BaPdInAl (space group R3m) by GGA-PBEsol → bulk resistivity at room temperature 53.7 μΩ-cm